First-principles data

compound; space group; system; theory; result
Sn₃Ga₅In₇Zr₅; F222; -; r2SCAN; "G 63 GPa; elastic modulus 155 GPa"
Al₄SrO₆; P3̄1c; -; r2SCAN; "theoretical density 3.77 g/cm³; E_hull (compound itself excluded from the hull) 105 meV per atom; cohesion energy 6.04 eV atom⁻¹"
Nb₃Te₂Br₄; C2/m; -; r²SCAN+D4; enthalpy of formation -0.90 eV atom⁻¹
Hg₂Ta₃Sc₂C₄; R3̄m; -; r2SCAN; "G 52 GPa; elastic modulus 142 GPa"
AlRh₂Ni₂NaKSi₃; P4mm; -; r2SCAN; "theoretical density 4.66 g/cm³; E_hull (compound itself excluded from the hull) 125 meV per atom; cohesion energy 4.45 eV atom⁻¹; N(E_F) 0.43 per eV per atom"
Ir₅Ti₂Hf; Amm2; -; r2SCAN; enthalpy of formation -0.91 eV atom⁻¹
Al₉O₁₄; C2/m; -; r2SCAN; enthalpy of formation -3.17 eV atom⁻¹
(0001) Al₅Zn₂Mo surface; P3; slab: large; r2SCAN; F adsorption energy (r2SCAN) -0.94 eV